Calculated properties

Calculations on a substitutional N impurity at the O site adjacent to a substitutional F impurity at the O site in C-type Sc₂O₃ (charge -1, C1 symmetry) with RPBE at r2SCAN's lattice yield an average N–Sc bond length over 3 bonds to the defect N of 2.059 Å and an average F–Sc bond length over 2 bonds to the defect F of 2.158 Å.

Calculations on a vacancy on the O sublattice adjacent to a vacancy on the O sublattice in zircon-type ZrSiO₄ (charge -1, spin 1/2, about C2 symmetry, nucleus: O with 1 Si at 1.63 Å and 2 Zr at 2.14 to 2.27 Å, 4.03 Å from the atom with the most spin, mean of 2 alike) with r2SCAN on HSE06 geometries (remark: this charge is never the stable one; in a test radical the isotropic part was over 25% off the all-electron value) yield an isotropic ¹⁷O hyperfine constant A_iso of -3.31 MHz and an anisotropic part b of the ¹⁷O hyperfine interaction (A∥ = a_iso + 2b) of -0.43 MHz.

With r2SCAN+rVV10, we obtain for SiMe4 adsorbed on chlorinated rutile TiO2(110), with 2.6 terminal Cl and 2.6 bridging Cl per nm² (coverage 0.87 per nm², intact) (remark: at best metastable, as a reacted form is lower in r2SCAN+rVV10) a Q_Bader(adsorbate), net of 0.06 e and an adsorption-induced change in vacuum level, ΔE_vac of -0.35 eV.

Calculations on interstitial O (charge +1; spin moment 1 μB; 5.5 Å into the amorphous InGaZnO4 from the interface; nearest its centre are O at 0.0 Å, O at 1.3 Å and Ga at 2.0 Å) in a stack of amorphous Al2O3 on amorphous InGaZnO4 with PBEsol on HSE06 geometries (remark: atoms' shifts narrowly missed their lab check; one small model of the interface; includes a wider rearrangement of the stack) yield an initial-state Zn 2p binding energy shift due to the defect, for a single atom 3.0 Å from the defect centre of 0.44 eV, an initial-state O 1s binding energy shift due to the defect, for a single atom 3.1 Å from the defect centre of 0.35 eV, an initial-state Zn 2p binding energy shift due to the defect, for a single atom 3.1 Å from the defect centre of 0.21 eV, a defect-induced O 1s XPS binding energy shift in the initial-state approximation for the one atom of the lower-valued of 2 types located 3.2 Å from the center of the defect of 0.08 eV, a mean defect-induced chemical shift of the oxygen 1s binding energy (initial state, 2 atoms, higher-valued of 2 environments at 3.2 Å from the defect centre) of 0.24 eV and an initial-state Zn 2p binding energy shift due to the defect, for a single atom 3.2 Å from the defect centre of 0.33 eV.

With DFT (r2SCAN), we obtain for As on Al's site at the Al core of the 90° Shockley partial in AlAs (space group F-43m) (Burgers vector 1/6⟨112⟩, line along ⟨110⟩, glide plane (111), core structure: glide set, with the double-period reconstruction, one defect per 16.1 Å of line) (remark: this method missed its lab check in Si) an Eb to the dislocation (q = 0, Eb > 0 attractive) of 1.54 eV.

Calculations on the tetragonal polymorph of HfO₂ (P42/nmc) with 6.25% of its cation sites taken by Sr and 6.25% by Mo (stress-free, one quasi-random Hf28Sr2Mo2O64 cell) with hybrid DFT (HSE06) (remark: not checked against measurements; the tetragonal cell is distorted, and is tetragonal only on average) yield a smallest pseudocubic lattice constant of 5.106 Å, a median of the three pseudocubic lattice parameters of 5.138 Å and a largest pseudocubic lattice parameter of 5.191 Å.

With HSE06 on r2SCAN geometries, we obtain for a Ga atom (bonded to 5 O; 3.94 Å from the defect) at an O vacancy holding one H (charge +1; as H on metal; the missing O was bonded to 3 Ga; nearest metals Ga at 1.9 Å, Ga at 2.0 Å, Ga at 2.4 Å, Ga at 2.8 Å and Ga at 3.6 Å) in non-crystalline Ga₂O₃ (remark: such values missed their lab check; a learned potential made the glass) a ⁷¹Ga quadrupolar coupling constant C_Q of 13.8 MHz.

With harmonic transition-state theory on r2SCAN+rVV10//rev-vdW-DF2, we obtain for the reaction Ru(EtCp)2* → Ru(cyclo[C(CHCH3)CHCHCHCH])(EtCp)* + H* on Ru(0001) (remark: the same calculation in rev-vdW-DF2 missed its lab check on barriers; an adsorbate's ring lies on the surface, and has nearly left its metal) a log10 of the site-normalized backward rate constant in s⁻¹ at unit coverages, 300 °C of -9.3.

With ωB97X-D3(BJ), we obtain for gaseous W(CO)5(NMe3)⁻ (doublet, anion of: pentacarbonyl(trimethylamine)tungsten) a θ_max(C–W–N) of 178 deg.

With DD-RSH-CAM, we obtain for a substitutional Er impurity at the Mg site in rutile MgF₂ (space group P4₂/mnm, no. 136) (remark: a lower state may be missing; the host's gap may be too wide; this method missed its lab check; 4f levels left out) a (+1/0) charge transition level above the VBM of 12.27 eV, a (+1/0) charge transition level below the CBM of 1.95 eV, a (0/-1) charge transition level above the VBM of 13.04 eV and a (0/-1) charge transition level below the CBM of 1.18 eV.

Calculations on H interstitial near the interfaces of HfO₂ on SiO₂ on Si(110) (0.6 Å into the Si from interface 1, the upper (110) face of Si against SiO2, bonded to 1 Si at charge +1, bonded to 1 Si at charge -1) with hybrid DFT (HSE06) (remark: one site in one model; a metastable level; its depth differs with its charge; this method missed its lab check; includes rebonding) yield a 1D configuration coordinate offset ΔQ, charge states 0/-1 of 8.1 amu^½ Å.

With rev-vdW-DF2//r2SCAN+rVV10, we obtain for the reaction O-SiMe2Cl* + H2O → O-SiMe2(OH)* + HCl (co-reactant's ligand exchange; following O-H* + SiMe2Cl2 → O-SiMe2Cl* + HCl; the grafted Si is bonded to one O of the surface) on OH-terminated amorphous SiO₂ (4.1 OH nm⁻²) (1.45 nm² cell) (remark: not checked against measurements; one patch of a glass that a learned potential made) an E_ads before reaction (negative = bound) of -0.48 eV, a reaction energy after byproduct desorption, relative to the separated reactants of -0.08 eV, an E(separated products) − E(separated reactants) at the best site found of -0.17 eV, an energy of the adsorbed products relative to the separated reactants, prior to desorption of -0.42 eV and an energy cost of releasing the product molecule from the surface into the gas phase of 0.34 eV.

Calculations on an O atom (bonded to 2 In and 1 Ga; 2.66 Å from the defect) at an O vacancy holding one H (charge -1; as H on metal; the missing O was bonded to 1 In, 2 Ga and 1 Zn; nearest metals Ga at 1.8 Å, In at 1.9 Å, Ga at 2.3 Å, Zn at 2.3 Å and Ga at 3.5 Å) in amorphous multicomponent oxide with In, Ga and Zn cations in a mole ratio of 3:2:1 with HSE06 on r2SCAN geometries (remark: such values missed their lab check; a learned potential made the glass; metals trap two of the electrons, and in HSE06 such forms are almost never as stable as charge +1) yield a ¹⁷O quadrupole coupling constant (C_Q) of 5.42 MHz.

Calculations on the gas-phase protolysis RuCp2 + CH3SH → Ru(CH3S)Cp + CpH with ωB97X-D3(BJ) yield a ΔS of reaction at 1 bar and 298 K of 36.5 J/(mol K) and a ΔZPE_rxn of 0.9 kJ mol⁻¹.

With r2SCAN on HSE06 geometries, we obtain for a substitutional S impurity at the N site adjacent to a substitutional C impurity at the B site in cubic BN (charge +1, spin 1/2, about C3v symmetry, nucleus: B with 4 N at 1.55 to 1.61 Å, 2.6 Å from the atom with the most spin, mean of 6 alike) (remark: in a test radical the isotropic part was over 25% off the all-electron value) a ¹¹B Fermi contact term A_iso of 4.52 MHz and an axial part b of the boron-11 hyperfine tensor (where A∥ = a + 2b) of 1.11 MHz.

Calculations on an F atom (in BF2; bonded to B) of reacted BF3 (split into BF2 (on Hf and O) and F (on Hf)) on bare monoclinic HfO2(001) (coverage 0.95 per nm²) with HSE06 ΔSCF on r2SCAN+rVV10 geometries (remark: not checked against measurements; the surface is metastable, as it has a lower form; other products may be lower) yield a F 1s XPS chemical shift referenced to the F atom bonded to B in the free BF₃ molecule of -3.59 eV.